Simulation summary

hafnon (HfSiO₄), nitrogen–nitrogen complex (N_{O}–N_{O}), +1 charge state, S = 1/2, symmetry close to C1
functional: r2SCAN on HSE06 geometries
remark: a lower, rearranged state exists
total spin-up minus spin-down population of the Hf atoms: 0.04 electrons
total spin-up minus spin-down population of the N atoms: 0.83 electrons
total spin-up minus spin-down population of the O atoms: 0.10 electrons
total spin-up minus spin-down population of the Si atoms: 0.03 electrons

monoclinic HfO2 (P21/c), Lu on Hf's site next to Zr on Hf's site, charge +1, spin 1, about C1 symmetry
functional: PBEsol on HSE06 geometries
total spin-up minus spin-down population of the Hf atoms: -0.05 electrons
total spin-up minus spin-down population of the Lu atoms: 0.03 electrons
total spin-up minus spin-down population of the O atoms: 2.04 electrons
total spin-up minus spin-down population of the Zr atoms: -0.01 electrons

alpha-quartz SiO₂, hafnium–nitrogen complex (Hf_{Si}–N_{O}), +2 charge state, S = 1/2, symmetry close to C1
functional: DD-PBE0 on HSE06 geometries
total spin-up minus spin-down population of the Hf atoms: 0.00 electrons
total spin-up minus spin-down population of the N atoms: 0.65 electrons
total spin-up minus spin-down population of the O atoms: 0.34 electrons
total spin-up minus spin-down population of the Si atoms: 0.01 electrons

monoclinic ZrO₂, hafnium–yttrium complex (Hf_{Zr}–Y_{Zr}), net charge +1, spin quantum number 1, approx. C1 local symmetry
functional: r2SCAN on HSE06 geometries
total spin-up minus spin-down population of the Hf atoms: 0.00 electrons
total spin-up minus spin-down population of the O atoms: 2.08 electrons
total spin-up minus spin-down population of the Y atoms: -0.01 electrons
total spin-up minus spin-down population of the Zr atoms: -0.07 electrons

HfZrO4 (Pc), Rh on Hf's site, polar orthorhombic phase, Hf and Zr in alternate (001) planes, charge -2, spin 1/2, about C1 symmetry
functional: r2SCAN on HSE06 geometries
total spin-up minus spin-down population of the Hf atoms: 0.01 electrons
total spin-up minus spin-down population of the O atoms: 0.16 electrons
total spin-up minus spin-down population of the Rh atoms: 0.82 electrons
total spin-up minus spin-down population of the Zr atoms: 0.01 electrons